triclinic InSeO₃H (P1̄); HSE06; strong-absorption edge at α = 10 × 10⁴ cm⁻¹ 4.610 eV; R(589 nm) 11.18 %; n at 589 nm 2.005; extinction coefficient at 589 nm 0.000; n at 193 nm 2.415; extinction coefficient at 193 nm 0.735
Ga2Al2BAs5 (R3m), -1.2% uniaxial strain along [0001]; GFN1-xTB (tight binding); E_strain 1.148 meV/atom; tension-positive uniaxial stress -1.471 GPa
hexagonal VW₃S₈ (P6̄m2); rev-vdW-DF2; net magnetic moment μ 0.06 μB/atom
cubic SnCo₄Fe₈Ge₃ (P4̄3m); GGA-PBEsol; calculated VBM–CBM gap 0.00 eV